Simulation summary

With r2SCAN+rVV10, we obtain for orthorhombic KLiUTe3 (#63) a max. atomic-sphere spin moment m_s of 2.17 Bohr magnetons and a min E(other magnetic orders) − min E(altermagnetic orders) of -15 meV per magnetic atom.

Calculations on TiCu6Zn6 (Immm) with r2SCAN yield a max. atomic-sphere spin moment m_s of 1.13 Bohr magnetons.

Calculations on Nb6Mo5Fe (Immm) with r2SCAN yield a max. atomic-sphere spin moment m_s of 2.19 Bohr magnetons.

Calculations on monoclinic VF3·2H2O (#14) with r2SCAN+U+rVV10 yield a max. atomic-sphere spin moment m_s of 1.51 Bohr magnetons, a mean spin splitting ⟨ΔE_s⟩ of the filled bands (topmost 1 eV) of 0.004 eV and a splitting between spin-up and spin-down bands averaged over the bottom 1 eV of empty states of 0.00 eV.

With r2SCAN+U+rVV10, we obtain for monoclinic Cr2MoO8 (#8) a max. atomic-sphere spin moment m_s of 0.79 Bohr magnetons.

With r2SCAN+U, we obtain for monoclinic Mn5CrO8 (#12) a max. atomic-sphere spin moment m_s of 4.00 Bohr magnetons.

With r2SCAN+rVV10, we obtain for rhombohedral Ti4GeTe8 (#160) a max. atomic-sphere spin moment m_s of 0.81 Bohr magnetons and a min E(other magnetic orders) − min E(altermagnetic orders) of -43 meV per magnetic atom.

Calculations on MgFe6Al6 (Immm) with r2SCAN yield a max. atomic-sphere spin moment m_s of 2.33 Bohr magnetons and a min E(other magnetic orders) − min E(altermagnetic orders) of -109 meV per magnetic atom.